First-principles data

1. ordered In0.25Al0.75P0.5As0.5 (Pm): GW (G0W0 from PBE) calculated lowest direct bandgap 1.722 eV
2. Bi3Sb (R3m), +1.5% biaxial strain in the (0001) plane, other dimensions held: PBEsol+D3(BJ) (remark: without LO-TO splitting) highest Γ-point phonon frequency 129 1/cm
3. Zn2NBr (Pnma), +2.4% biaxial strain in the (100) plane, other dimensions held: GGA-PBE E_strain 7.883 meV/atom, average in-plane stress (tensile positive) 2.705 GPa
4. ScMgTe2I (I-4m2): HSE calculated energy gap 1.7 eV
5. BAlN2 (P3m1): HSE calculated energy gap 5.0 eV
6. Pb2Cd2SnSe5 (R3m): HSEsol calculated lowest direct bandgap 0.706 eV
7. L10 iron palladium, spins alternating (001) planes: GGA-PBEsol a-axis lattice constant 2.692 Å, c-axis length 3.637 Å, crystal density 10.23 g/cm3, average nearest-neighbor distance ⟨dNN⟩ 2.632 Å; vs observed: FePd (L1_0, P4/mmm): a = 2.73, c = 3.73 Å (small primitive tetragonal cell)
8. Sn5S3Se7 (P3m1), +1.5% biaxial strain in the (0001) plane: SevenNet-0+D3(BJ) (machine-learned potential) (remark: doubtful: it relaxed to a cell whose proportions differ from the given one's by over 8%) V/N 24 A^3/atom
9. SiO2 (silica) (P6_222), +1.5% uniaxial strain along [1-100]: GGA-PBEsol calculated energy gap 5.5 eV; vs observed: unstrained SiO2 (hexagonal, P3121): band gap 8.9 eV (direct)
10. HfAl2CdO6 (P-3m1), +1.5% biaxial strain in the (0001) plane: GGA-PBE V/N 12 A^3/atom
11. TiSiO4 (titanium orthosilicate) (Cmmm), +2% uniaxial strain along [001], other dimensions held: GGA-PBE (remark: doubtful) mean electronic dielectric constant ε∞ 5.797
12. B2NSb (Amm2), on the lattice of B2NAs: r2SCAN+D3(BJ) average nearest-neighbor distance ⟨dNN⟩ 1.586 Å, mean distance between the antimony site and the 3 closest atoms 1.946 Å
13. ordered Cd0.5Zn0.5Se (P-4m2): r²SCAN (remark: without LO-TO splitting) highest Γ-point phonon frequency 196 1/cm
14. Ta2LuLaO8 (P2): SCAN calculated lowest direct bandgap 4.685 eV
15. ordered Ga0.5Al0.5As0.5Sb0.5 (Pmm2): HSE06@PBE calculated energy gap 0.7 eV
16. GaSc3N4 (Pmmm): GGA-PBE V/N 11 A^3/atom
17. PbSi2 (C2/m), on the lattice of SnSi2: GGA-PBE average nearest-neighbor distance ⟨dNN⟩ 2.425 Å, mean distance between the lead site and the 4 closest atoms 2.705 Å
18. HfGeSiO6 (P2): SCAN (remark: doubtful) directionally averaged hole effective mass (harmonic mean) 2.586 m₀
19. ordered Hg0.75Zn0.25Te (P-4m2): LDA Hill-averaged shear modulus GH 16.77 GPa, VRH Young's modulus 45.16 GPa, elastic tensor component C11 75.18 GPa, elastic tensor component C12 29.05 GPa, elastic tensor component C13 42.29 GPa, elastic tensor component C33 62.44 GPa
20. Pt2ThGe2 (P4/nmm), +1% biaxial strain in the (001) plane: r2SCAN+D3(BJ) V/N 19 A^3/atom
21. ordered Si0.1Ge0.9 (R3m): MACE-MPA-0 (machine-learned potential) min. optical phonon freq. at Γ (imag. as negative) 49.03 1/cm
22. YAlO3 (P3m1): LDA (remark: doubtful: the cell is unstable against strain in DFT) elastic tensor component C11 273.8 GPa, elastic tensor component C12 157.8 GPa, elastic tensor component C13 77.79 GPa, elastic tensor component C33 96.27 GPa, elastic tensor component C44 65.38 GPa
23. GeO2 (germania) (P6_222), at 6 GPa: GW (G0W0 from PBE) calculated lowest direct bandgap 6.622 eV; vs observed: GeO2 (rutile, P42/mnm) at ambient pressure: band gap 4.68 eV
24. GaIn2As3 (Cc), +1.5% shear strain between [001] and [010]: GGA-PBE E_strain 0.534 meV/atom, shearing stress 0.444 GPa